[LAK] rock-salt tantalum carbide: electronic DOS in a window of about ±0.2 eV centered on the Fermi energy = 0.297 states/eV per atom, mean Fermi speed = 10.16 10⁵ m/s
[DFT-PBEsol] InGeS in P4/nmm, on the lattice of YGeS: electronic DOS in a window of about ±0.2 eV centered on the Fermi energy = 0.367 states/eV per atom